Computed values

famatinite-type Ga$_{3}$InN$_{4}$, light: 520, lifetime: 1, gap: HSE06, bands: semilocal
functional: a photovoltaic cell's simulation (drift-diffusion, with HSE06's gap and AMSET on r2SCAN's bands)
PCE under a 520 nm laser: 61.6 %
Voc (520 nm laser): 1.72 V
short-circuit responsivity under a 520 nm laser: 406 mA/W
PV cell fill factor under monochromatic laser light at 520 nm: 89 %

tetragonal CdMgGe$_{2}$P$_{4}$ [I$\bar{4}$], light: 520, lifetime: 1, gap: G0W0, bands: semilocal
functional: a photovoltaic cell's simulation (drift-diffusion, with G0W0's gap and AMSET on r2SCAN's bands)
PCE under a 520 nm laser: 53.0 %
Voc (520 nm laser): 1.70 V
short-circuit responsivity under a 520 nm laser: 379 mA/W
PV cell fill factor under monochromatic laser light at 520 nm: 82 %

tetragonal Al$_{2}$GaLiAs$_{2}$Se$_{2}$ [P$\bar{4}$m2], light: 520, lifetime: 1, gap: HSE06, bands: semilocal, shift: -0.15
functional: a photovoltaic cell's simulation (drift-diffusion from r2SCAN and HSE06, with an input set by hand)
remark: with an input set by hand
PCE under a 520 nm laser: 53.9 %
Voc (520 nm laser): 1.68 V
short-circuit responsivity under a 520 nm laser: 380 mA/W
PV cell fill factor under monochromatic laser light at 520 nm: 85 %

wurtzite-derived CdGeN$_{2}$, light: 520, lifetime: 1, gap: HSE06, bands: semilocal
functional: a photovoltaic cell's simulation (drift-diffusion, with HSE06's gap and AMSET on r2SCAN's bands)
PCE under a 520 nm laser: 53.7 %
Voc (520 nm laser): 1.74 V
short-circuit responsivity under a 520 nm laser: 376 mA/W
PV cell fill factor under monochromatic laser light at 520 nm: 82 %

MgZn4Te4Se [R3m], light: 520, lifetime: 1, gap: HSE06, bands: semilocal
functional: a photovoltaic cell's simulation (drift-diffusion, with HSE06's gap and AMSET on r2SCAN's bands)
PCE under a 520 nm laser: 58.3 %
Voc (520 nm laser): 1.74 V
short-circuit responsivity under a 520 nm laser: 387 mA/W
PV cell fill factor under monochromatic laser light at 520 nm: 86 %

orthorhombic AlZnCuSe$_{3}$ [C222$_{1}$], light: 520, lifetime: 1, gap: HSE06, bands: semilocal
functional: a photovoltaic cell's simulation (drift-diffusion, with HSE06's gap and AMSET on r2SCAN's bands)
PCE under a 520 nm laser: 56.2 %
Voc (520 nm laser): 1.72 V
short-circuit responsivity under a 520 nm laser: 393 mA/W
PV cell fill factor under monochromatic laser light at 520 nm: 83 %

tetragonal Al$_{2}$GeTe [I$\bar{4}$2d]
functional: a photovoltaic cell's simulation (drift-diffusion, with HSE06's gap and AMSET on r2SCAN's bands)
PCE under a 520 nm laser: 32.4 %
PV cell fill factor under monochromatic laser light at 520 nm: 81 %
short-circuit responsivity under a 520 nm laser: 410 mA/W
Voc (520 nm laser): 0.98 V

Cs3YBi2Se6 [C2/m], light: 520, lifetime: 1, gap: HSE06, bands: semilocal
functional: a photovoltaic cell's simulation (drift-diffusion, with HSE06's gap and AMSET on r2SCAN's bands)
PCE under a 520 nm laser: 41.2 %
Voc (520 nm laser): 1.34 V
short-circuit responsivity under a 520 nm laser: 368 mA/W
PV cell fill factor under monochromatic laser light at 520 nm: 83 %